{"compound": "Al2Mg3Pt3", "space_group": "#193", "system": "neutral platinum interstitial, 32-atom cell", "method": "BEEF-vdW", "average DOS within approximately ±0.4 eV of the Fermi level [states/eV per atom]": 0.360}
{"compound": "Mg2RhIn3", "space_group": "Pmma", "system": "neutral N interstitial, 24-atom cell", "method": "DFT-HSE06", "average DOS within approximately ±0.4 eV of the Fermi level [states/eV per atom]": 0.258}